[ωB97M-V//ωB97X-D3(BJ)] the gas-phase dissociation TiCpH2⁺ (rearranged) → TiCpH⁺ + H (remark: not checked against measurements): ΔE_diss(0 K) = 2.68 eV
[ωB97X-D3(BJ)] gaseous W(O)H⁺, triplet, cation of: hydridooxotungsten: R_W–O = 1.631 Å, R_W–H = 1.681 Å, angle subtended at W by H and O = 97 °
[transition-state theory on optB88-vdW//r²SCAN+rVV10 (no better than guessing on published processes)] clean TiN(100) vs. a-SiO2 with 4.1 OH/nm², initial uptake of tricarbonyl(trimethylenemethane)ruthenium with no inhibitor, under 10 Pa of precursor (remark: r2SCAN+rVV10 missed its lab check on sticking probabilities; first steps on ideal surfaces, not a film's selectivity; one patch of a glass that a learned potential made; the limits are for a further step that takes 1 s or no time; the reference surface relaxed to a lower form; the slab has a lower form; this approach missed its lab check on selectivity): lower bound of log10 of the TiN(100)-to-SiO2 uptake-rate ratio at 150 °C = 2.8, lower bound of log10 of the TiN(100)-to-SiO2 uptake-rate ratio at 250 °C = -0.2, lower bound of log10 of the TiN(100)-to-SiO2 uptake-rate ratio at 350 °C = -2.0, upper limit of the common logarithm of the ratio of the uptake rate on the (100) surface of TiN to that on SiO2 at 150 °C = 4.6, upper limit of the common logarithm of the ratio of the uptake rate on the (100) surface of TiN to that on SiO2 at 250 °C = 6.3, upper limit of the common logarithm of the ratio of the uptake rate on the (100) surface of TiN to that on SiO2 at 350 °C = 7.2
[r²SCAN+rVV10] HNMe2 adsorbed on β-Si3N4(0001) with 6.0 NH2 and 6.0 NH per nm², molecular adsorbate, areal density 0.67 nm⁻²: surface deformation energy = 0.12 eV, molecular deformation energy on adsorption = 0.00 eV, interaction energy between the deformed adsorbate and the deformed surface = -0.53 eV, dispersion component of the adsorption energy from the nonlocal correlation functional = -0.20 eV
[r²SCAN+rVV10] glassy InGaZnO4, reaction In-O + H2O → In-OH + H-O of one molecule with one In-O bond, at one 2.13 Å bond picked for a low transition state, with the attacked In bonded to 5 O, and the leaving O to 1 Ga and 2 In at angles of 94° and 120° to the bond, in the product (remark: a learned potential made the glass; other bonds change too; the attacked bond doesn't fully break): distance of the departing oxygen atom from the attacked indium atom = 2.47 Å, distance between the attacked In and the O of the molecule = 2.14 Å, distance between the O of the molecule and the transferred H = 1.80 Å, O(leaving)–H(transferred) distance = 0.98 Å
[HSE06 (partly with r²SCAN force constants) + T-matrix and Boltzmann transport] monoclinic hafnium oxide (P21/c), carbon atom occupying a hafnium lattice site (C_Hf), C relaxed into a vacancy–C_i-like complex with q = -4, phonon–electron scattering omitted, directional avg. (remark: the same calculation in r2SCAN missed its lab check on dopants that give free carriers; the defect's scattering is probably a little low; the host's anharmonic force constants fit less well than usual): defect concentration n_d that lowers κ_L by 10% at 300 K = 1.7e+19 cm^-3, defect concentration n_d that lowers κ_L by 50% at 300 K = 2.3e+20 cm^-3
[HISS] O vacancy with 2 added H near the a-SiO2/a-InGaZnO4 interface (model 2), a-SiO2 side of interface 1, d = 1.7 Å (remark: one site in one model; shallow levels aren't counted; the passivant doesn't stay bonded at the defect; includes a wider rearrangement of the stack; its depth differs with its charge): stable charge state at the VBM of amorphous InGaZnO4 = 4 e, defect charge state with the Fermi level at the conduction band edge of amorphous InGaZnO4 = 0.00 e
[DFT-PBEsol] clean Si(111)-2×2 with adatoms, band of the umbrella of SiH3 bonded to Si (2 modes per cell) at the reacting site after the step Si2H6(g) → SiH3* + SiH3* (at an adatom and the nearest rest atom (bare Si and bare Si)), supercell cross-section 1.5 nm² (remark: not checked against measurements; the product may have lower forms; rough, from few k-points): total in-plane IR intensity per cell (both components added) = 4.9 km/mol
[scalar-relativistic r²SCAN] single gas-phase pair of neutral Mn and Ni atoms, best candidate found for the electronic ground state: energy spacing of the two most stable electronic configurations identified at an interatomic distance of 0.25 Å = 0.72 eV, energy spacing of the two most stable electronic configurations identified at an interatomic distance of 0.45 Å = 0.67 eV, energy spacing of the two most stable electronic configurations identified at an interatomic distance of 0.6 Å = 0.58 eV, energy spacing of the two most stable electronic configurations identified at an interatomic distance of 0.7 Å = 0.78 eV, energy spacing of the two most stable electronic configurations identified at an interatomic distance of 0.8 Å = 0.31 eV, energy spacing of the two most stable electronic configurations identified at an interatomic distance of 0.9 Å = 0.28 eV
[ωB97M(2)//PBE0-D3(BJ)] gas-phase reaction GaCl2(hmds) → GaCl2 + hmds, hmds: bis(trimethylsilyl)amido (remark: not checked against measurements): ΔH_diss(298 K) of the bond = 394.4 kJ/mol
[transition-state theory on r²SCAN+rVV10 (no better than guessing on published processes)] bare Ru(0001) versus methylated amorphous SiO2 (a model of SiOCH), with 2.8 Si-CH3 and 1.4 OH per nm², initial uptake of (1,3-cyclohexadiene)(p-cymene)ruthenium after the inhibitor acetic acid (100 Pa; a full layer wherever it stays), precursor at 10 Pa (remark: this method missed its lab check on sticking probabilities; first steps on ideal surfaces, not a film's selectivity; one patch of a glass that a learned potential made; the limits are for a further step that takes 1 s or no time; the slab may have a lower form; this approach missed its lab check on selectivity; uptake on Ru(0001) is rough; uptake on SiOCH is rough): lower limit of log10 r_uptake(Ru(0001)) − log10 r_uptake(SiOCH) at 350 °C = -10.7, upper limit of log10(R_Ru(0001)/R_SiOCH) for uptake at 350 °C = -8.6
[r²SCAN+rVV10//rev-vdW-DF2] reaction Al(N(CH3)2)(EtCp)* → Al(N(CH3)2)* + (EtCp)* on Al/Ni-terminated NiAl(110) (remark: this method puts whole depositions too far uphill): surface reaction energy ΔE, each adsorbate in its own cell = 0.54 eV
[r²SCAN + transition-state theory with r²SCAN vibrations] titanium disilicide (Fddd), V_Ti–V_Si complex, a shortest, b intermediate, c longest (remark: this method missed its lab check on diffusion in compounds; a lower path may exist): lg D of the migrating defect in the [100] direction (a axis), D in cm² s⁻¹, 300 °C = -16.5
[r²SCAN+rVV10] vacuum-separated Hf0.5Zr0.5O2 (100) slab containing 6 cation planes and constructed from the non-centrosymmetric orthorhombic structure (space group Pca2_1), bare slab strained biaxially to +3%, with c as the polar axis and Hf planes alternating with Zr planes (remark: not checked against measurements; it may have no barrier to the lower form; only metastable): mean bond distance from O to its 2 nearest-neighbor cations at the surface the polarization points toward = 1.96 Å, average q_Bader of O bound to 2 cations (P+ face) = -1.20 e, mean bond distance from O to its 3 nearest-neighbor cations at the surface the polarization points toward = 2.16 Å, average q_Bader of O bound to 3 cations (P+ face) = -1.35 e
[r²SCAN+rVV10] low-density SiO2 glass, one triplet O2 molecule, at one cell's bottleneck, in a ring of 8 Si and 8 O atoms, centred 2.37 Å from the nearest atom of the undisturbed glass, closest contact O to O 2.59 Å, at the transition state (remark: the glass is a bond-switching model; the search can miss sites where the gas takes an electron or reacts): harmonic vibrational frequency of the guest's highest mode with the glass atoms frozen = 1620 cm^-1, 2nd highest guest harmonic frequency in the frozen-host approximation = 240 cm^-1, rigid-host harmonic frequency ω of guest mode 3 (in descending order of frequency) = 210 cm^-1, 4th highest harmonic vibrational wavenumber of the guest in the rigid glass = 130 cm^-1, 5th highest harmonic vibrational wavenumber of the guest in the rigid glass = 100 cm^-1
[r²SCAN+rVV10] 4H-SiC(0001), with one H on each top Si atom, after adsorbing 6.1 O per nm², 0.98 nm² cell (remark: a rebuilt layer, which a real surface needn't reach; from a provisional projection; on the hexagonally stacked one of this polytype's two terraces; this coverage is unstable against its neighbours, or a lower structure was missed): avg. ICOHP (Si–C back bonds, intact), before modification, surface Si binding 1 added O = -7.08 eV, average Si-C back-bond ICOHP after surface modification (unbroken bonds, surface Si with 1 added O) = -7.39 eV